{"compound": "V-doped 2H-MoSe₂ (P63/mmc) with 2% of Mo sites substituted (3.2×10²⁰ cm⁻³)", "system": "layered bulk, neutral dopants in a periodic supercell, undoped r2SCAN+rVV10 lattice parameters, without SOC", "method": "r2SCAN on r2SCAN+rVV10 geometries", "remark": "not checked against measurements", "Fermi level penetration into the valence band (rigid bands of the pure host, same hole density) [eV]": 0.180, "Fermi-level density of states N(EF) for the same number of holes in rigid host bands [per eV per cm³]": 2.7e+21}
{"compound": "As-doped 2H-WSe₂ (P63/mmc) with 1.56% of Se sites substituted (5.0×10²⁰ cm⁻³)", "system": "layered bulk, neutral dopants in a periodic supercell, undoped r2SCAN+rVV10 lattice parameters, without SOC", "method": "r2SCAN on r2SCAN+rVV10 geometries", "remark": "not checked against measurements", "Fermi level penetration into the valence band (rigid bands of the pure host, same hole density) [eV]": 0.258, "Fermi-level density of states N(EF) for the same number of holes in rigid host bands [per eV per cm³]": 4.2e+21}
{"compound": "aluminum-doped SiGe (F-43m) with a dopant concentration of 7.3×10²⁰ atoms/cm³ (3.12% of the silicon replaced)", "system": "ordered alloy, periodically repeated neutral dopants, lattice constants fixed at the undoped r2SCAN values, no SOC", "method": "HSE06 on r2SCAN geometries", "remark": "not checked against measurements", "energy difference between the valence band edge and the Fermi level (Ev − EF) [eV]": 0.282, "Fermi level position below the conduction band minimum [eV]": 1.300}
{"compound": "Ga-substituted Si₃Ge (P-4m2, 6.25% of Ge atoms replaced, dopant density 7.5×10²⁰ cm⁻³)", "system": "ordered alloy, periodically repeated neutral dopants, lattice constants fixed at the undoped r2SCAN values, no SOC", "method": "LAK on r2SCAN geometries", "remark": "not checked against measurements", "distance of EF below the VB edge (undoped host, equal number of holes, jellium countercharge) [eV]": 0.278}